NO/fluorinated α-Al₂O₃(0001) (15.3 bridging F nm⁻²), molecular adsorbate, areal density 0.73 nm⁻² | HSE06-D3//r2SCAN+rVV10 (remark: not checked against measurements) | adsorption energy E_ads (negative = exothermic): -0.12 eV
SiHCl₃ on the (101) surface of α-cristobalite SiO₂ carrying 4.9 Si–CH₃ groups per nm², molecular adsorbate, areal density 0.61 nm⁻² | r2SCAN+rVV10 (remark: not checked against measurements) | adsorption energy E_ads (negative = exothermic): -0.32 eV
octafluorocyclobutane adsorbed on amorphous HfO2 with 6.7 OH per nm², molecular adsorbate, areal density 0.84 nm⁻² | r2SCAN+rVV10 (remark: not checked against measurements; one small patch, and a learned potential made the glass) | adsorption energy E_ads (negative = exothermic): -0.67 eV
CH₃OH on Ru(0001) | rev-vdW-DF2 (remark: this method missed its lab check) | E_ads (negative if bound): -0.76 eV | formation energy w.r.t. CH₄(g) + H₂O(g) + H₂(g): 0.41 eV
CH₃CHCH₂ on Mo(321) | optB88-vdW//rev-vdW-DF2 (remark: the same calculation in rev-vdW-DF2 missed its lab check) | E_ads (negative if bound): -1.67 eV | E_f (vs. CH₄(g), H₂(g)): 1.13 eV
SiH₄ on the bare Si(111) (2×2) adatom–rest-atom surface, molecular adsorbate, areal density 0.65 nm⁻² | r2SCAN+rVV10 (remark: this method missed its lab check) | adsorption energy E_ads (negative = exothermic): -0.25 eV
BCl₃ on the Ge(100)-(2×1):Cl surface, one Cl on every dimer atom, molecular adsorbate, areal density 0.78 nm⁻² | ωB97M-V//r2SCAN+rVV10 (remark: not checked against measurements) | adsorption energy E_ads (negative = exothermic): -0.28 eV
Al(C2H5)3 adsorbed on Al-terminated RuAl(100) precovered with 15.8 O per nm², 1.07 nm² cell | rev-vdW-DF2 (remark: this method missed its lab check on clean surfaces; the surface itself rearranges; an adsorbed state may be short-lived; it may split as it lands; may include a further rebuilding of the surface) | E_ads (negative if bound): -1.96 eV | E_ads − E_ads(clean surface), positive if weaker: -0.27 eV
ZnEt2 adsorbed on hydroxylated wurtzite ZnO(0001), with 5.6 bridging OH per nm², coverage 0.92 per nm², intact | ωB97M-V//r2SCAN+rVV10 (remark: not checked against measurements; the slab has an unscreened polarization field; at best metastable, as a reacted form is lower in r2SCAN+rVV10; a bond of the surface opens) | adsorption energy E_ads (negative = exothermic): -1.42 eV
H2O adsorbed on bare β-Si3N4(10-10), coverage 0.76 per nm², intact | RPA+rSE@PBEsol//r2SCAN+rVV10 (remark: not checked against measurements) | adsorption energy E_ads (negative = exothermic): -1.37 eV
CH3CN adsorbed on Si-terminated CoSi2(111) | RPBE//rev-vdW-DF2 (remark: the same calculation in rev-vdW-DF2 missed its lab check) | E_ads (negative if bound): -0.40 eV | formation energy w.r.t. CH₄(g) + NH₃(g) + H₂(g): 3.09 eV
H2O adsorbed on AlN(0001), with NH2 on three in four of the top Al atoms and NH3 on the rest, coverage 1.00 per nm², intact | RPA@PBEsol//r2SCAN+rVV10 (remark: not checked against measurements; the slab has an unscreened polarization field) | adsorption energy E_ads (negative = exothermic): -0.24 eV